- Si(001)-(2×1):H surface (termination intact outside the sites involved), gain peak (mostly the symmetric Si-H stretch of SiH3 bonded to Ge) in the infrared difference spectrum (after less before, reacting groups only, field normal to the surface, 20 cm-1 line width) of the step SiH4(g) → SiH3* + H* (at the two atoms of one dimer (bare Ge and bare Ge)), 2.4 nm² surface cell: r2SCAN+rVV10 (remark: not checked against measurements; the product may have lower forms) infrared intensity gained (per cell, as that of one line of the same height) 29 km/mol
- α-cristobalite SiO2(101) with 4.9 single silanols per nm², gain peak (mostly the C-H stretch of CH bonded to two C and Hf) in the infrared difference spectrum (after less before, reacting groups only, field normal to the surface, 20 cm-1 line width) of the step O-H* + HfCp2Me2 → O-Hf(C5H5)2Me* + CH4, 1.6 nm² cell: r2SCAN+rVV10 (remark: not checked against measurements; the product may have lower forms) infrared intensity gained (per cell, as that of one line of the same height) 2.7 km/mol